Simulation summary

* Ge-Ge bond oxidation by aqueous H2O2 in wet etching of germanium (modeled as a GeH2(OH)-GeH3 cluster), alternative to the lowest reaction path found, via single-step oxidation, 3 extra explicit waters, c(etchant) = 1 mol/L: r2SCAN-D4/SMD//B3LYP-D4 (remark: this method missed its lab check; ωB97M-V's barriers for Ge and SiGe are far above those from measured etch rates) free energy of activation ΔG_act (25 °C, max. rise from reactants or any prior minimum) 98.7 kJ mol⁻¹
* single Pt atom on Se-deficient freestanding monolayer InSe, one Se atom removed from the top surface, at the first-order saddle point of the penetration path: r2SCAN+rVV10 out-of-plane position relative to the sheet centre plane -1.36 angstrom, Pt Bader charge -0.51 e, Hirshfeld moment on Pt 0.00 μB, M_tot 0 μB, shortest Pt–Se distance d_min 2.55 angstrom, shortest Pt–In distance d_min 2.58 angstrom
* formation of MoNF3* and HF* from Mo(HF)NF3* on the Mo/N-terminated (001) facet of β-phase Mo2N: optB88-vdW//rev-vdW-DF2 (remark: the same calculation in rev-vdW-DF2 missed its lab check) activation barrier relative to the adsorbed reactant 0.22 eV
* amorphous In-Ga-Zn oxide (In:Ga:Zn = 2:2:1), In atom (bonded to 5 O at 2.06 to 2.20 Å) (the higher in coupling of 2 such), defect-free, quenched sample 5: r2SCAN with semicore states (remark: such values missed their lab check, which had only other elements; a learned potential made the glass) nuclear quadrupole interaction constant C_Q(¹¹⁵In) 201 MHz
* Chevrel-phase TlMo6Se8, relaxed using the r2SCAN functional: r2SCAN with spin–orbit coupling a-axis ρ₀λ figure of merit in the constant-mean-free-path approximation 53.5 ×10⁻¹⁶ Ω m², resistivity–mean free path product for transport along c, constant-λ approximation 45.3 ×10⁻¹⁶ Ω m², product of bulk resistivity and electron mean free path ρ0λ (constant λ, conductivity averaged over directions) 50.4 ×10⁻¹⁶ Ω m²
* β-Si3N4(0001) with 6.0 NH2/nm² and 6.0 NH/nm², gain peak (mostly the symmetric N-H stretch of weakly hydrogen-bonded NH2 bonded to Si; the lower in wavenumber of 2 such) in the infrared difference spectrum (after less before, reacting groups only, field normal to the surface, 20 cm-1 line width) of the step N-H* + Hf(MeCp)2Me(OMe) → N-Hf(MeCp)2(OMe)* + CH4, 1.5 nm² surface cell: r2SCAN+rVV10 (remark: such values missed their lab check in r2SCAN+rVV10; the product may have lower forms) band position (harmonic approximation) 3466 1/cm
* LaOs2Si2 in I4/mmm, (110) top surface, current in that plane and perpendicular to [1-11], single crystal with fully diffuse surfaces: r2SCAN + a Boltzmann size-effect model (remark: not checked against measurements; its bulk resistivity comes from a calculation that missed its lab check) 295 K resistivity of a 5 nm-thick film 38.3 uOhm cm, 295 K resistivity of a 10 nm-thick film 30.4 uOhm cm, 295 K resistivity of a 20 nm-thick film 26.4 uOhm cm
* bare Pt(111), tetrakis(dimethylamido)hafnium adsorbed on a full inhibitor layer of 3-hexyne (bound by hexyne → C6H9* + ½ H2; 3.0 per nm²), less one molecule per cell,, 1.67 nm² cell: optB88-vdW//r2SCAN+rVV10 (remark: not checked against measurements) molecular adsorption energy (negative if bound) -1.24 eV